{"formula": "orthorhombic TaNbCN", "sg": "#25", "xc": "PW91", "mean density of states in a window of roughly ±0.2 eV centred on E_F [states/eV per atom]": 0.552, "mean Fermi velocity ⟨v_F⟩ [10⁵ m/s]": 3.656}
{"formula": "Sr2ZrIrO6", "sg": "P4/mmm", "xc": "SCAN", "remark": "doubtful: it includes the strain energy of another functional's geometry", "ΔE_f [eV/atom]": -2.7}
{"formula": "tetragonal MgNb₂Se₆", "sg": "#136", "xc": "DFT (PBE)", "ΔE_f [eV/atom]": -0.7}
{"formula": "orthorhombic Ga₃AlAs₄", "sg": "#38", "case": "under 6 GPa", "xc": "DFT (PBE)", "electron effective mass m* [m₀]": 0.06}